With BEEF-vdW, we obtain for Zr₆C (space group P-31m) a formation energy of -0.22 eV/atom.